Calculated properties

Compound, Space group, Case, Theory, Remark, Formation energy [eV per atom], experiment
CdPbSnS₃, #6, -, DFT (r2SCAN), -, -0.58, -
ZrPtS₄, #74, -, PET-MAD-S 1.6 (machine-learned potential), -, -1.05, -
TiNiGe₂, #31, -, DFT (PBE), doubtful: it includes the strain energy of another functional's geometry, -0.31, -
SbSeI, Pnma, -, PBE+D3, -, -0.46, "formation enthalpy -22.3 kcal/mol, or -0.322 eV/atom (vapour pressure measurement)"
Ca₄HfSn₃O₁₂, #2, -, DFT-LDA, -, -2.97, -
ZrTiO₄, #31, -, DFT (PBE), -, -3.18, ZrTiO4 (Pbcn): formation enthalpy -2024.1 kJ/mol (298 K)
RbKCu₂O₄, #38, -, PW91, doubtful: it includes the strain energy of another functional's geometry, -1.04, -
Y₄O₄TeSe, #65, -, LAK, doubtful: it includes the strain energy of another functional's geometry, -3.28, -
Sn3S4Se2, C2/m, "sheet, 1 layer", rVV10, doubtful: it includes the strain energy of another functional's geometry, -0.33, -
BiSbTe₃, #10, -, optB88-vdW, doubtful: it includes the strain energy of another functional's geometry, -0.16, -
Ti₂PdZn, #99, -, DFT (PBEsol), doubtful: it includes the strain energy of another functional's geometry, -0.42, -
Pd₂Si, #189, -, PET-OMat-S (machine-learned potential), -, -0.69, formation enthalpy -240 kJ/mol (298 K)
Al₅InAs₅P, #8, -, MS2, doubtful: it includes the strain energy of another functional's geometry, -0.55, -
In₂Al₂BAs₅, #8, -, DFT-LDA, -, -0.17, -
B1 NaCl, -, -, DFT (PBE), -, -1.83, "formation enthalpy -411 kJ/mol (298 K, bomb calorimetry)"
Pd₄Ni₂Sn₂Ge, #6, -, optB88-vdW, -, -0.30, -
Ni₅Pd₃Si₂Ge₆, #6, -, DFT (PBEsol), -, -0.44, -
Fe3Co2, Fmmm, -, DFT (PBEsol), -, 0.04, -
Ta2TeSe2S, P3m1, -, rev-vdW-DF2, -, -0.76, -
Ti₂AlGaO₆, #146, -, RPBE, doubtful: it includes the strain energy of another functional's geometry, -2.33, -
HgZnSeTe, #156, -, DFT (r2SCAN), -, -0.43, -
SnBiSbS₄, #160, -, PET-MAD-S 1.6 (machine-learned potential), doubtful: it includes the strain energy of another functional's geometry, -0.36, -
Ga3AlAs3Sb, Cm, -, MACE-MPA-0 (machine-learned potential), -, -0.31, -
gamma-brass Au₅Cd₈, -, -, PET-OMAD-S (machine-learned potential), -, -0.15, -
Ag4CuAl5, P-6m2, -, DFT-LDA, doubtful: it includes the strain energy of another functional's geometry, -0.09, -
Mo₂SSe₃, #10, -, DFT-LDA, doubtful: it includes the strain energy of another functional's geometry, -0.82, -
TiSnO₄, #65, -, DFT (PBEsol), -, -2.44, -
TiTaSi₂, #187, -, DFT (PBEsol), -, -0.45, -
In4Te2SeS, Pm, "sheet, 1 layer", MACE-MPA-0+D3(BJ) (machine-learned potential), -, -0.33, -
AlGaO₃, #148, -, DFT-LDA, -, -2.94, -
Zr₂Ti₂VN₅, #44, -, vdW-DF-cx, doubtful: it includes the strain energy of another functional's geometry, -1.75, -
SiGe, #166, -, PET-OMAD-S (machine-learned potential), -, 0.01, -